First-principles data

Al$_{3}$In$_{3}$Sb$_{4}$As$_{2}$ (#156) / SG4 / mean atomic volume: 30 Å3/atom
Ti3Mo2 (R-3m) / DFT-PBEsol / mean atomic volume: 16 Å3/atom
ScPd2Al3 (P6/mmm) / DFT-r2SCAN / mean atomic volume: 17 Å3/atom
ZrCr$_{2}$SiC$_{4}$ (#156) / MACE-MPA-0 (machine-learned potential) / mean atomic volume: 11 Å3/atom
ZrIr$_{2}$Co (#123) / DFT-r2SCAN / mean atomic volume: 15 Å3/atom
SnHgZn$_{2}$S$_{4}$ (#121) / DFT-PBEsol / mean atomic volume: 24 Å3/atom
ZrAgSn (#189) / PET-MAD-S 1.6 (machine-learned potential) / mean atomic volume: 21 Å3/atom
RuCo$_{3}$ (#187) / PET-OMat-S (machine-learned potential) / mean atomic volume: 12 Å3/atom
Rb$_{2}$SiAsP (#46) / DFT-r2SCAN / mean atomic volume: 31 Å3/atom
EuPd$_{5}$ (#191) / PET-OMat-S (machine-learned potential) / mean atomic volume: 19 Å3/atom
CoNiCu3 (Imm2) / EAM (force field) / mean atomic volume: 11 Å3/atom
Zr$_{2}$Pt$_{6}$B (#225) / DFT-r2SCAN / mean atomic volume: 16 Å3/atom